Q: What does r²SCAN give for rhombohedral ordered Sn0.4Si0.4Ge0.2 [R3m, No. 160] (-0.8% uniaxial strain parallel to [0001])?
A: The lowest optical phonon at the zone centre (negative if imaginary) is 38.10 cm⁻¹.